Simulation summary

Within r2SCAN, TaMoSiC3 (P3m1) is found to have a cell parameter a of 3.187 Å and a lattice constant c of 8.451 Å.
Within r2SCAN, Ca substituting for Ba (9-fold site) in Ba3SrPt2O9 (P-3m1) (1 in 6) is found to have a cell parameter a of 5.867 Å, a lattice constant c of 7.494 Å, an average distance from the dopant site to its 9 nearest neighbors of 2.782 Å and a relative change in volume per atom of -0.247 %.